First-principles data

Q: What does r²SCAN+rVV10 give for CuCr₂S₃Br(011̄2) in R3̄m, rhombohedral?
A: The specific surface energy is 0.80 J m⁻².